With r2SCAN+rVV10, we obtain for monoclinic K2LaAcS4 (space group No. 10) an electron mass (at 5° from [10−1]) of 0.63 m_e, an electron mass (along b) of 0.73 m_e and an electron mass (at 4° from [101]) of 0.77 m_e.

With DFT-r2SCAN, we obtain for 4H hexagonal perovskite barium rhodate a shear modulus of 53.3 GPa, a Young's modulus of 140 GPa, a Poisson ratio of 0.31, a density of 6.95 g/cm³, a hydrostatic bulk modulus of 122 GPa and a universal anisotropy index of 0.22.

Calculations on tetragonal Mg5InGa (space group No. 123) with DFT-r2SCAN yield an energy of formation of -0.08 eV per atom.

Calculations on orthorhombic Hf2ZrP (space group No. 63) with DFT-r2SCAN yield a states at Fermi level with spin-orbit coupling of 0.61 per eV per atom and a cohesive energy with spin-orbit coupling of 6.14 eV/atom.

Calculations on rhombohedral LiBe4P3 (space group No. 166) with DFT-r2SCAN yield an electron density of states mass of 2.9 m_e, an effective density of conduction states at 300 K of 1.3e+20 per cm³, a distance to the next conduction band of 0.24 eV, a hole mass of 0.65 m_e, a hole density of states mass of 1.2 m_e and an effective density of valence states at 300 K of 3.3e+19 per cm³.

Calculations on Lu2Si2O7 (space group P43212) with DFT-r2SCAN yield a hole mass (in the ab plane) of 4.9 m_e and a hole mass (along c) of 32 m_e.

Calculations on tetragonal ThRu2Si2 (space group No. 139) with DFT-r2SCAN yield a resistivity times mean free path along worst axis of 20.2 ×10⁻¹⁶ Ω m².

Calculations on cubic Co2HfGa (space group No. 225) with DFT-r2SCAN yield a states at the Fermi level of 0.24 per eV per atom.

Calculations on monoclinic Na3Hg2F8 (space group No. 12) with DFT-r2SCAN yield a calculated band gap of 0.00 eV.

With r2SCAN+rVV10, we obtain for orthorhombic K2PbInBr5 (space group No. 36) an energy above hull of 71 meV/atom, a cohesive energy of 3.00 eV/atom, a density of 3.90 g/cm³ and a formation energy with spin-orbit coupling of -1.301 eV/atom.

With DFT-r2SCAN, we obtain for rhombohedral Bi6NpO12 (space group No. 148) a volume of 16.3 Å³ per atom.

Calculations on trigonal Pa2CH2 (space group No. 164) with DFT-r2SCAN yield an absorption of a small sphere in water (400 to 700 nm) of 14 μm²/μm³ and an absorption of a small sphere in water (700 to 1350 nm) of 8.0 μm²/μm³.

Calculations on orthorhombic SnGe3O8 (space group No. 71) with DFT-r2SCAN yield an elastic constant (C11) of 538 GPa, an elastic constant (C12) of 194 GPa, an elastic constant (C13) of 144 GPa, an elastic constant (C22) of 482 GPa, an elastic constant (C23) of 2.4 GPa and an elastic constant (C33) of 469 GPa.

With DFT-r2SCAN, we obtain for orthorhombic Sc3Au (space group No. 71) a width of hyperbolic range of 0.00 eV and a mean interband ε2 from 800 to 2500 nm of 35.

Calculations on orthorhombic Sr2MoO4 (space group No. 71) with DFT-r2SCAN yield a mean spins with what they induce (Mo) of 1.67 μB.

With DFT-r2SCAN, we obtain for tetragonal Co4AuAl5 (space group No. 123) a plasma frequency of 3.73 eV, a rms Fermi velocity of 5.25 ×10⁵ m/s, a resistivity times mean free path of 19.8 ×10⁻¹⁶ Ω m², a lowest plasma frequency of 3.32 eV, a highest plasma frequency of 3.91 eV and a resistivity times mean free path along best axis of 17.8 ×10⁻¹⁶ Ω m².